Calculated properties

ThCu3 (P63/mmc); r2SCAN; bulk modulus: 108 GPa
ordered Mg₀.₈Zn₀.₂Se (No. 4); r2SCAN+rVV10; magnetic moment: 0.00 μB per atom
La₅Ga (No. 12), (201) facet; r2SCAN; surface energy: 0.71 J/m²
Cd₂In₂O₅ (No. 160); r2SCAN; depth of the self-trapped hole's level: 0.81 eV; hole self-trapping energy: 0.07 eV
La₃Si (No. 62), (111) facet; PBEsol; surface energy: 0.93 J/m²
RbNb₃O₆(TeO₃)₂ (No. 57); r2SCAN; density: 5.08 g/cm³; energy above competing phases: -30 meV/atom; cohesive energy: 5.54 eV/atom
V₃WAl₂C₂ (No. 156); r2SCAN; calculated band gap: 0.00 eV
Nb₄AlC₃ MAX phase, dilute B dopant; r2SCAN; heat of solution of B on C's site: -1.12 eV; heat of solution of B on C's site at saturation: 0.13 eV; change of volume by one atom of B on C's site: 1.3 Å³
Cr3Ir7 (Amm2); r2SCAN; volume: 13.7 Å³ per atom
Ca₄MgN (No. 12); optB86b-vdW; volume: 29.0 Å³ per atom
L12 ZrIr3 (Pm-3m), (111) surface; the study of adsorption in the RPA (on RPBE's orbitals and structures); energy of CO on one atom less that at its best other site, in the RPA: 0.00 eV
CuGaTeSe (I212121), neutral Cu vacancy; r2SCAN+rVV10; change of the net moment by a vacancy: 0.00 μB